DFT results

Calculations on a surface Zr atom (bonded to 6 O, and to N of the adsorbate; 1.0 Å below the adsorbate-free surface's top heavy atom) beside the adsorbed product of the step O-H* + Ta(NtBu)(NEt2)3 → O-Ta(NtBu)(NEt2)2* + HNEt2 on hydroxylated monoclinic ZrO2(001), with 7.5 bridging OH per nm² (coverage 0.93 per nm²) with HSE06 ΔSCF on r²SCAN+rVV10 geometries (remark: its lab check passed, but had no case like this; its calibration, in a metal, may not carry over; the product may have lower forms; less sure for a transition metal in a compound) yield a Zr 3d5/2 core ionization energy (relative to the vacuum level of the surface with no adsorbate, calibrated using one experimental peak) of 186.56 eV.